Computed values

| Crystal | Symmetry | System | Theory | Remark | Result |
|---|---|---|---|---|---|
| InBi | - | (100) slab, approx. thickness 10 Å, As instead of the outermost Bi | LDA (VWN) | - | DOS within ~0.2 eV of E$_F$ 0.305 states/eV per atom |
| Ti$_2$GeSi$_3$ (100) | C2 | 4.2 Å thin film | r2SCAN meta-GGA | - | DOS within ~0.2 eV of E$_F$ 0.480 states/eV per atom |
| KFe$_2$As$_2$ (101) | I4/mmm | 7.2 Å thin film | DFT (PBE) | - | DOS within ~0.2 eV of E$_F$ 0.736 states/eV per atom; degree of spin polarisation around E$_F$ -47.32 %; maximum local spin moment 2.276 Bohr magnetons |
| Al (001) | - | 6.0 Å thin film | DFT (PBEsol) | doubtful | DOS within ~0.2 eV of E$_F$ 0.377 states/eV per atom |
| HfNiGeSi | P2$_1$/m | - | DFT (PBEsol) | - | DOS within ~0.2 eV of E$_F$ 0.472 states/eV per atom |
| Al$_2$Cu (100) | C2/m | 6.7 Å thin film | LDA (VWN) | - | DOS within ~0.2 eV of E$_F$ 0.498 states/eV per atom |
| WMo2 | - | (010) film, about 9 Å thick ({110} on the underlying cubic axes) | DFT-LDA | - | DOS within ~0.2 eV of E$_F$ 0.940 states/eV per atom |
| YNbPd | - | (110) film, about 9 Å thick | vdW-DF-cx | - | DOS within ~0.2 eV of E$_F$ 1.068 states/eV per atom |
| MnOF | Pnma | isolated sheet, 1 monolayer | r2SCAN+rVV10 | - | DOS within ~0.2 eV of E$_F$ 0.172 states/eV per atom; degree of spin polarisation around E$_F$ 100 %; maximum local spin moment 3.791 Bohr magnetons |
| TlAuP$_2$ (11$\bar{2}$0) | R3m | 8.1 Å thin film | r2SCAN meta-GGA | - | DOS within ~0.2 eV of E$_F$ 0.488 states/eV per atom |
| MoReS2Se2 | Cm | sheet, 2 layers | vdW-DF-cx | - | DOS within ~0.2 eV of E$_F$ 0.441 states/eV per atom |
| ZrTiSi$_4$ (010) | Amm2 | 7.2 Å thin film | DFT-LDA | - | DOS within ~0.2 eV of E$_F$ 0.691 states/eV per atom |
| Ge$_2$Al$_2$S$_5$ | P$\bar{3}$m1 | - | DFT-LDA | doubtful | DOS within ~0.2 eV of E$_F$ 0.036 states/eV per atom |
| orthorhombic FeB$_4$ (010) | - | 5.3 Å thin film | WC | - | DOS within ~0.2 eV of E$_F$ 0.491 states/eV per atom |
| FeNiB$_2$ (010) | Amm2 | 8.6 Å thin film | RPBE | - | DOS within ~0.2 eV of E$_F$ 0.492 states/eV per atom; degree of spin polarisation around E$_F$ -15.06 %; maximum local spin moment 2.071 Bohr magnetons |
| Hf$_2$Ge | - | (101) slab, approx. thickness 8 Å, Li instead of the outermost Hf | DFT (PBE) | - | DOS within ~0.2 eV of E$_F$ 0.785 states/eV per atom |
| CoTi (110) | Pm$\bar{3}$m | 12.5 Å thin film | DFT (PBE) | doubtful | DOS within ~0.2 eV of E$_F$ 0.975 states/eV per atom |
| β-Sn (001) | I4$_1$/amd | 11.1 Å thin film | DFT (PBEsol) | doubtful | DOS within ~0.2 eV of E$_F$ 0.448 states/eV per atom |
| Sc$_2$AlAs$_3$ | Immm | - | DFT-LDA | - | DOS within ~0.2 eV of E$_F$ 0.180 states/eV per atom |
| TaMoSe$_4$ | Pmmn | isolated sheet, 1 monolayer | PBE+D3(BJ) | - | DOS within ~0.2 eV of E$_F$ 0.599 states/eV per atom |
| Cr$_3$S$_4$ (001) | C2/m | 10.4 Å thin film | DFT (PBE) | not the ground state | DOS within ~0.2 eV of E$_F$ 0.357 states/eV per atom; degree of spin polarisation around E$_F$ 70.92 %; maximum local spin moment 3.569 Bohr magnetons |
| Co$_2$Cu | P$\bar{3}$m1 | - | DFT (PBE) | - | DOS within ~0.2 eV of E$_F$ 0.634 states/eV per atom; Fermi velocity averaged over the Fermi surface 4.236 10⁵ m/s; degree of spin polarisation around E$_F$ -50.83 %; maximum local spin moment 1.615 Bohr magnetons |
| Fe3Pt | - | (111) film, about 11 Å thick, with Mn for the outermost Fe | DFT-LDA | - | DOS within ~0.2 eV of E$_F$ 1.902 states/eV per atom; degree of spin polarisation around E$_F$ 2.32 %; maximum local spin moment 2.721 Bohr magnetons |
| InAuSb$_2$ (11$\bar{2}$0) | P3m1 | 4.3 Å thin film | DFT (PBEsol) | - | DOS within ~0.2 eV of E$_F$ 0.769 states/eV per atom |